First-principles data

formula & symmetry & case & functional & surface energy γ [J m-2] \\
\hline
orthorhombic Pd$_6$AuIn$_5$(001) surface & Immm, no. 71 & slab thickness = 6.8 Å & DFT-PBEsol & 0.98 \\
rhombohedral Ti$_7$Cr$_6$(10$\bar{1}$1) surface & R$\bar{3}$m, no. 166 & slab thickness = 4.1 Å & DFT-PBEsol & 2.69 \\